Simulation summary

1. Cs₂Pb₂I₄ClBr in No. 38: r2SCAN (remark: doubtful: the cell and its end members may not have kept one structure) enthalpy of mixing ΔH_mix from the Amm2 end members Cs₂Pb₂Cl₅Br and Cs₂Pb₂I₅Br 6.670 meV/atom